First-principles data

| compound | space group | system | method | remark | result |
|---|---|---|---|---|---|
| tetragonal Ta5W4Al | P4/mmm | - | PET-OMat-S (machine-learned potential) | - | heat of formation -0.10 eV atom⁻¹ |
| NaTiS2 (sodium titanium disulfide) | - | (11-20) film, thickness ≈ 10 Å, K substituted for the outermost Na | LDA | - | D(E) averaged from about 0.2 eV below to about 0.2 eV above EF 0.420 states/eV per atom |
| rhombohedral CuInSn(11-20) | R-3m | 8.9 Å slab | r2SCAN | - | D(E) averaged from about 0.2 eV below to about 0.2 eV above EF 0.309 states/eV per atom |
| paramelaconite (Cu4O3) | - | point defect Be_Cu (4-fold site), 6.25% Be substitution | r2SCAN | - | D(E) averaged from about 0.4 eV below to about 0.4 eV above EF 0.134 states/eV per atom; spin polarization ratio near the Fermi energy -16.85 %; cell spin magnetic moment 6.919 μB; highest spin magnetic moment among all atomic sites 0.628 μB |
| VRu | - | (110) film, thickness ≈ 13 Å, Pt substituted for the outermost Ru | PBEsol | - | D(E) averaged from about 0.2 eV below to about 0.2 eV above EF 1.086 states/eV per atom |
| tetragonal Sr2Pt3AgSn4 | P-4m2 | point defect Ag_Pt^{×} (4-fold site), calculated in a cell of 30 atoms | rev-vdW-DF2 | - | D(E) averaged from about 0.4 eV below to about 0.4 eV above EF 0.442 states/eV per atom |
| hexagonal CsVI3 | P6_3/mmc | point defect Vac_I^{×}, calculated in a cell of 30 atoms | SOGGA11-X | not the ground state | calculated largest energy gap near the Fermi level 3.160 eV; calculated energy gap between occupied and unoccupied states 3.160 eV; cell spin magnetic moment 19 μB; highest spin magnetic moment among all atomic sites 2.875 μB |
| MgTaGe | P4/nmm | - | LDA | doubtful: it includes the strain energy of another functional's geometry | heat of formation -0.28 eV atom⁻¹ |